| crystal | space group | functional | result |
|---|---|---|---|
| Cd5Te6Zn | P31m | HSEsol | calculated band gap 1.5 eV |
| PtRh2Ru | P4mm | PBEsol | density of states N(E) averaged over approximately EF ± 0.2 eV 1.160 states/eV per atom; Fermi-surface average of vF 4.417 10⁵ m/s; Voigt–Reuss–Hill shear modulus 170.2 GPa; modulus of elasticity (Hill average) 429.7 GPa; elastic stiffness c11 566.7 GPa; elastic stiffness c12 134.3 GPa |